DFT results

HSE06 predicts that Zn on Sn's site in rutile SnO2 (space group P42/mnm) (charge +2, spin 2, about C2v symmetry, nucleus: Sn with 6 O at 2.04 to 2.07 Å, 4.71 Å from the atom with the most spin, mean of 2 alike) (remark: a lower, rearranged state exists; the isotropic part lacks core polarization) has an isotropic ¹¹⁹Sn hyperfine coupling a of 7.04 MHz and an axial ¹¹⁹Sn hyperfine coupling b (A∥ = a + 2b) of 0.12 MHz.